Calculations on WF4 (space group I4/mmm, #139) with rVV10 yield a bulk modulus B of 60 GPa.
With PET-OMAD-S (machine-learned potential), we obtain for ScHf2TiC4 (space group P2/m, #10) a bulk modulus B of 210 GPa.
Calculations on LuGe3 (space group Cmcm, #63) with PBEsol yield a bulk modulus B of 85 GPa.
Calculations on Ta2Pt2AlIn (space group P-4m2) with r2SCAN yield a bulk modulus B of 182 GPa.
Calculations on Zn4S2SeTe (space group Aem2) with PET-OMAD-S (machine-learned potential) yield a bulk modulus B of 63 GPa.
With LDA, we obtain for Ba3CaSe4 (space group P4/mmm) a bulk modulus B of 46 GPa.
Calculations on MgRh6Pt (space group C2/m) with PET-OMat-S (machine-learned potential) yield a bulk modulus B of 206 GPa.
Calculations on BaRuO4 (space group I41/a) with SevenNet-0 (machine-learned potential) (remark: not the ground state) yield a bulk modulus B of 54 GPa.
Calculations on NiAg (space group Pmma) with PBEsol yield a bulk modulus B of 157 GPa.
With PET-OMAD-S (machine-learned potential), we obtain for NaHSe (space group Cc, #9) a bulk modulus B of 13 GPa.
Calculations on GdF3 (space group P6_3/m, #176) with r2SCAN yield a bulk modulus B of 70 GPa.
With SevenNet-l3i5 (machine-learned potential), we obtain for TaNb5Ir2 (space group P-4m2) a bulk modulus B of 230 GPa.